Simulation summary

According to r2SCAN, BaPbHfZrO6 (No. 47) (remark: doubtful: the cell and its end members may not have kept one structure) has an energy of mixing from BaPbHf2O6 and BaPbZr2O6 in the P4/mmm structure of 0.033 meV/atom.